Simulation summary

Compound, Symmetry, Functional, Remark, Energy relative to the composition-weighted average of Ba2TiNbO6 and Ca2TiNbO6 in their P4/mmm forms [meV/atom]
BaCaTiNbO6, P4mm, r2SCAN, doubtful: it includes the strain energy of another functional's geometry, -0.650